{"compound": "La₄PTe₃", "space_group": "Pm3̄m", "method": "PET-OMAD-S (machine-learned potential)", "enthalpy of formation [eV atom⁻¹]": -1.4}
{"compound": "GaFe₂V", "space_group": "Fm3̄m", "method": "LDA", "enthalpy of formation [eV atom⁻¹]": -0.4}